Calculated properties

crystal & symmetry & system & observed & functional & remark & result \\
\hline
PbSnSSe & Pmm2 & - & - & WC & - & formation enthalpy -0.55 eV/atom \\
PtNi$_3$GeSi$_3$ & No. 6 & ε_[010] = -1.2%, uniaxial & - & DFT (PBE) & - & density of states N(E) averaged over approximately E$_F$ ± 0.2 eV 0.314 states/eV per atom \\
CuZn$_5$O$_6$ & No. 156 & [11-20], [0001] shear strain component = +2.25% & - & DFT (PBEsol) & - & ⟨d$_{NN}$⟩ 1.962 Å; minimum distance from O to its nearest neighbors 1.945 Å; largest O–ligand distance in the first coordination shell 2.003 Å \\
InPbSi & P63/mmc & - & - & DFT (PBE) & - & density of states N(E) averaged over approximately E$_F$ ± 0.2 eV 0.460 states/eV per atom \\
L10 CoNi & P4/mmm & at 10 GPa & - & DFT (PBEsol) & - & relative volume variation -3.825 % \\
Mg$_3$PdAu$_8$ & No. 115 & - & - & revPBE & doubtful: it includes the strain energy of another functional's geometry & formation enthalpy -0.21 eV/atom \\
PdTaNbSe6 & Cm & - & - & r2SCAN+rVV10 & - & calculated band gap E$_g$ 0.00 eV \\
CoFe & No. 38 & ε_[001] = -1%, uniaxial & unstrained CoFe (CuZn type, Pm-3m): ordered moment 3 μB (for Fe, ordered state) & DFT (PBE) & - & density of states N(E) averaged over approximately E$_F$ ± 0.2 eV 0.888 states/eV per atom; degree of spin polarisation around E$_F$ -63.53 %; max. atomic spin moment m$_s$ 2.682 μB; energy relative to the unstrained structure 1.007 meV/atom; longitudinal stress in uniaxial tension (+) or compression (−) -2.452 GPa \\
CuAu-ordered Ga2SbAs & P-4m2 & at 4 GPa & GaAs0.5Sb0.5 (alloy, F-43m) at ambient pressure: band gap 0.81 eV & LDA (VWN) & - & calculated band gap E$_g$ 0.00 eV \\
Nd$_2$SbO$_2$ & No. 139 & +2% (110) biaxial strain & - & PET-OMat-S (machine-learned potential) & - & energy relative to the unstrained structure 7.322 meV/atom; average in-plane stress (tensile positive) 2.544 GPa \\
HfZr$_3$O$_8$ & No. 123 & P = 2.5 GPa & - & DFT (PBEsol) & - & calculated minimum direct band gap 3.381 eV \\
InGa$_2$AlO$_6$ & No. 146 & - & - & DFT (r2SCAN) & doubtful: it includes the strain energy of another functional's geometry & formation enthalpy -2.26 eV/atom \\